According to rev-vdW-DF2, the band of the wag of NH2 bonded to Hf and N (mixed with the bend of OH bonded to Hf and Si; one mode per cell) at the reacting site after the step O-HfCl3* + N2H4 → O-HfCl2(NHNH2)* + HCl (earlier: HfCl4 binds at O-H and loses Cl as HCl) on alpha-cristobalite SiO2 (101) surface carrying 4.9 × 10¹⁴ single silanols/cm² (simulation cell of 1.6 nm²) (remark: such values missed their lab check in r2SCAN+rVV10; the product may have lower forms) has a harmonic frequency of 1030 1/cm.